Calculated properties

Q: What does r2SCAN give for Ba2 Ga6 Pd1 Rh1 [No. 166]?
A: The formation energy is -0.6 eV per atom.

Q: What does r2SCAN give for N1 O1 Sn2 Y6 [No. 225]?
A: The wavelength of the dip in reflectivity is 560 nm and the reflectance at the local minimum of the reflection spectrum is 18 %.

Task: estimate the r2SCAN + SOC result for RbTlGeI4 [I4mm].
Answer: SOC-induced valence-band spin splitting 0.00 meV, spin splitting ΔCB 0.00 meV and k-linear conduction-band spin-splitting coefficient 0.19 eV Å

Q: What does r2SCAN give for Cu1 O3 Rh1 [No. 65]?
A: The formation energy is -0.8 eV per atom.

Task: estimate the r2SCAN result for La2Pd4AgGe3 [P-4m2].
Answer: interband part of Im ε(ω) at a photon energy of 3 eV 8.9 and interband part of Im ε(ω) at a photon energy of 5 eV 6.7

Q: What does r2SCAN give for Ba3MgAu3 [C2/m]?
A: The calculated Eg is 0.0 eV.

Task: estimate the r2SCAN+U result for Mn1 Na4 O6 Te1 [No. 5].
Answer: ΔE to next VB (same spin) 0.00 eV

Q: What does r2SCAN give for Ni1 Rh2 Y3 [No. 123]?
A: The formation energy is -0.7 eV per atom.

Q: What does r2SCAN shifted to the HSE06 gap give for Ir1 O6 Sr3 [No. 14]?
A: The calculated energy difference ΔE (absorption onset minus band gap) is 0.34 eV, the photon energy hν at the 10 per micron onset of direct absorption is 2.41 eV, the direct contribution to the absorption coefficient at 589 nm is 0.081 per μm and the maximum theoretical PV efficiency for a 0.5-micrometer-thick absorber (direct absorption only) is 14.8 %.

Task: estimate the r2SCAN+rVV10 result for C10H12Br4N2Pb [No. 12].
Answer: shear modulus of elasticity 5.5 GPa, elastic modulus 15.0 GPa, Poisson's ratio σ 0.37, D_calc 3.00 g/cm3, B 17.4 GPa and universal anisotropy factor AU 8.9

Q: What does r2SCAN give for SrFeOSe [Pnma]?
A: The AFM–PM transition temperature TN is 235 K, the mean-field transition temperature TMF is 577 K, the θCW is -454 K, the energy span of the magnon dispersion is 83 meV, the maximum magnon velocity v_max is 31 km s⁻¹ and the velocity of the slowest spin waves is 8.8 km s⁻¹.

Q: What does r2SCAN+rVV10 give for La3 Nb1 Sb5 [No. 193]?
A: The ρλ along the worst axis is 52.2 ×10⁻¹⁶ Ω m².